Computed values

rhombohedral SrPtBr₆ (R-3m) by r2SCAN+rVV10 => crystal density 4.88 g/cm3, E_hull (compound itself excluded from the hull) 68 meV/atom, cohesive energy 3.18 eV atom⁻¹
SbO(AsO4) (P212121) by r2SCAN+rVV10 => crystal density 4.69 g/cm3, E_hull (compound itself excluded from the hull) -55 meV/atom, cohesive energy 4.30 eV atom⁻¹
tetragonal PdPtCd₂ (P4/mmm) by r²SCAN => crystal density 12.89 g/cm3, E_hull (compound itself excluded from the hull) 3 meV/atom, cohesive energy 3.41 eV atom⁻¹, DOS at the Fermi level 0.23 per eV per atom
trigonal PbZrCl₂ (P-3m1) by r2SCAN+rVV10 => crystal density 6.11 g/cm3, E_hull (compound itself excluded from the hull) 45 meV/atom, cohesive energy 4.41 eV atom⁻¹, DOS at the Fermi level 0.11 per eV per atom
Cu2Ga2Te3S (Pc) by r2SCAN+rVV10 => crystal density 5.76 g/cm3, E_hull (compound itself excluded from the hull) 32 meV/atom, cohesive energy 3.50 eV atom⁻¹
cubic Cs₃AlCl₆ (Fm-3m) by r2SCAN+rVV10 => crystal density 3.19 g/cm3, E_hull (compound itself excluded from the hull) 52 meV/atom, cohesive energy 3.57 eV atom⁻¹
RuSeS (P213) by r²SCAN => crystal density 7.21 g/cm3, E_hull (compound itself excluded from the hull) 18 meV/atom, cohesive energy 4.52 eV atom⁻¹
cubic BaSrZnWO₆ (F-43m) by r2SCAN+rVV10 => crystal density 7.37 g/cm3, E_hull (compound itself excluded from the hull) 13 meV/atom, cohesive energy 5.89 eV atom⁻¹
orthorhombic RbHgAs (Cmcm) by r²SCAN => crystal density 5.59 g/cm3, E_hull (compound itself excluded from the hull) 36 meV/atom, cohesive energy 1.78 eV atom⁻¹
orthorhombic Fe₄AlB₄ (Immm) by r²SCAN => crystal density 6.28 g/cm3, E_hull (compound itself excluded from the hull) 5 meV/atom, cohesive energy 5.51 eV atom⁻¹, DOS at the Fermi level 0.38 per eV per atom
tetragonal MoBeGa₂ (I4/mmm) by r²SCAN => crystal density 7.67 g/cm3, E_hull (compound itself excluded from the hull) 57 meV/atom, cohesive energy 3.95 eV atom⁻¹, DOS at the Fermi level 0.07 per eV per atom
triclinic iron metagermanate (P-1) by r²SCAN => crystal density 5.80 g/cm3, E_hull (compound itself excluded from the hull) 59 meV/atom, cohesive energy 5.03 eV atom⁻¹
TlAlTe2 (I4/mcm) by r2SCAN+rVV10 => crystal density 6.52 g/cm3, E_hull (compound itself excluded from the hull) -100 meV/atom, cohesive energy 3.33 eV atom⁻¹
orthorhombic Hf₅SbTe₄ (Amm2) by LDA => crystal density 11.37 g/cm3, DOS at the Fermi level 0.35 per eV per atom
Ba2MgMoN4 (I-4) by r²SCAN => crystal density 5.38 g/cm3, E_hull (compound itself excluded from the hull) 75 meV/atom, cohesive energy 4.80 eV atom⁻¹
tetragonal BaMnZnP₂ (I-4m2) by r²SCAN => crystal density 4.98 g/cm3, E_hull (compound itself excluded from the hull) 17 meV/atom, cohesive energy 3.63 eV atom⁻¹